Simulation summary

reaction PhEt* → cyclo[C(CHCH3)CHCHCHCHCH]* + H* on Mo(111), PhEt: ethylbenzene by rev-vdW-DF2 (remark: not checked against measurements) -> reaction energy (each species adsorbed separately) -0.53 eV
the reaction CCHCHCO* → CHCHC* + CO* on Ru(0001) by RPBE//rev-vdW-DF2 (remark: not checked against measurements) -> reaction energy (each species adsorbed separately) -0.56 eV